First-principles data

* monoclinic BaPd5Si12 (C2/m): r2SCAN density 5.43 g cm⁻³, energy relative to competing phases 114 meV per atom, cohesive energy per atom 4.64 eV atom⁻¹, Fermi-level density of states 0.26 per eV per atom
* orthorhombic LaMgNi2 (Pmma): PBEsol density 6.17 g cm⁻³, energy relative to competing phases 29 meV per atom, Fermi-level density of states 0.74 per eV per atom
* tetragonal AgGaSnSe4 (I-4): r2SCAN density 5.27 g cm⁻³, energy relative to competing phases 3 meV per atom, cohesive energy per atom 3.21 eV atom⁻¹ [experiment: AgGaSnSe4 (tetragonal): density = 5.419 g/cm³ (calculated from X-ray cell)]
* tetragonal ordered Hg0.8Cd0.2Se (I-4): r2SCAN density 7.39 g cm⁻³, energy relative to competing phases 7 meV per atom, cohesive energy per atom 1.91 eV atom⁻¹, Fermi-level density of states 0.00 per eV per atom
* chalcopyrite zinc tin antimonide: r2SCAN+rVV10 density 5.72 g cm⁻³, energy relative to competing phases -41 meV per atom, cohesive energy per atom 2.77 eV atom⁻¹ [experiment: density = 5.752 g/cm³ (chalcopyrite, X-ray)]
* tetragonal nickel digermanide (I4/mcm): r2SCAN density 7.88 g cm⁻³, cohesive energy per atom 4.12 eV atom⁻¹, Fermi-level density of states 0.46 per eV per atom
* hexagonal Ni2BiSb (P-6m2), non-spin-polarized: r2SCAN+rVV10 density 10.37 g cm⁻³, cohesive energy per atom 3.92 eV atom⁻¹, Fermi-level density of states 0.508 per eV per atom
* CsHg2Bi (Pnma): r2SCAN density 8.45 g cm⁻³, energy relative to competing phases 36 meV per atom, cohesive energy per atom 1.26 eV atom⁻¹, Fermi-level density of states 0.15 per eV per atom
* orthorhombic CeRhGa (Pnma): r2SCAN density 8.71 g cm⁻³, energy relative to competing phases 26 meV per atom, cohesive energy per atom 4.95 eV atom⁻¹, Fermi-level density of states 1.29 per eV per atom
* cubic PbSi7 (P-43m): PBEsol density 3.82 g cm⁻³, energy relative to competing phases 176 meV per atom, Fermi-level density of states 0.05 per eV per atom
* Tb3Fe2Ni7 (R-3m): r2SCAN density 9.54 g cm⁻³, energy relative to competing phases 10 meV per atom, Fermi-level density of states 0.60 per eV per atom
* Y3GaO (Cmcm): r2SCAN density 5.55 g cm⁻³, energy relative to competing phases 36 meV per atom, cohesive energy per atom 5.19 eV atom⁻¹, Fermi-level density of states 0.51 per eV per atom
* triclinic Ca7AlMo8O32 (P1): r2SCANh density 4.35 g cm⁻³, energy relative to competing phases 61 meV per atom
* trigonal Ra5Ta4O15 (P-3m1): r2SCAN density 9.61 g cm⁻³, energy relative to competing phases -37 meV per atom, cohesive energy per atom 6.63 eV atom⁻¹
* orthorhombic Hf2Co3Si4 (Pbcn): r2SCAN density 9.17 g cm⁻³, energy relative to competing phases -1 meV per atom, cohesive energy per atom 5.76 eV atom⁻¹, Fermi-level density of states 0.50 per eV per atom
* tetragonal lead titanate (P4mm): r2SCAN+rVV10 density 7.96 g cm⁻³, energy relative to competing phases -40 meV per atom, cohesive energy per atom 5.91 eV atom⁻¹ [experiment: density = 7.9 g/cm³ (single crystal)]
* monoclinic Y5Ru2 (C2/c): r2SCAN density 5.88 g cm⁻³, energy relative to competing phases -6 meV per atom, cohesive energy per atom 5.07 eV atom⁻¹, Fermi-level density of states 0.78 per eV per atom
* monoclinic Ag24MnSb7O32 (C2): r2SCAN density 7.60 g cm⁻³, energy relative to competing phases 13 meV per atom, cohesive energy per atom 3.60 eV atom⁻¹
* orthorhombic Hf2AlGe3 (Amm2): r2SCAN density 9.44 g cm⁻³, energy relative to competing phases -5 meV per atom, cohesive energy per atom 5.17 eV atom⁻¹, Fermi-level density of states 0.23 per eV per atom
* orthorhombic Na5YO4 (Pbca): r2SCAN density 2.83 g cm⁻³, energy relative to competing phases 60 meV per atom, cohesive energy per atom 4.06 eV atom⁻¹
* Er3InS6 (Pnnm): r2SCAN density 6.45 g cm⁻³, energy relative to competing phases 23 meV per atom
* orthorhombic ZrReP (Pnma): r2SCAN density 10.87 g cm⁻³, cohesive energy per atom 6.44 eV atom⁻¹, Fermi-level density of states 0.433 per eV per atom
* orthorhombic Y3Tl5 (Cmcm): r2SCAN density 10.03 g cm⁻³, energy relative to competing phases -14 meV per atom, cohesive energy per atom 3.26 eV atom⁻¹, Fermi-level density of states 0.49 per eV per atom
* hexagonal TbNi2Al (P63/mmc): r2SCAN density 7.63 g cm⁻³, energy relative to competing phases 6 meV per atom, Fermi-level density of states 0.49 per eV per atom